[r²SCAN+rVV10] CsK3I4 (P2/c): NN K–I separation = 3.44 Å, NN Cs–I separation = 3.72 Å
[r²SCAN+rVV10] Pa6CCl15 (I4mm): NN Pa–C separation = 2.49 Å, NN Pa–Cl separation = 2.69 Å
[r²SCAN+rVV10] RbTlS (Pnma): NN Tl–S separation = 2.82 Å, NN Rb–S separation = 3.32 Å
[r2SCAN] Sr2Rh3PdSb4 (P-4m2): NN Rh–Sb separation = 2.63 Å, NN Pd–Sb separation = 2.68 Å, NN Sr–Rh separation = 3.47 Å
[r2SCAN] Y2Ga7 (P-3m1): first-neighbor distance r(Ga–Ga) = 2.63 Å, NN Y–Ga separation = 3.11 Å
[r²SCAN+rVV10] RbCeTiS4 (P2_1/m): NN Ti–S separation = 2.23 Å, NN Ce–S separation = 2.88 Å, NN Rb–S separation = 3.29 Å
[r²SCAN+rVV10] K2RhBr2Cl4 (I4/mmm): NN Rh–Cl separation = 2.33 Å, NN Rh–Br separation = 2.45 Å, NN K–Cl separation = 3.42 Å
[r2SCAN] PbGdF5 (C2/c): NN Gd–F separation = 2.28 Å, NN Pb–F separation = 2.53 Å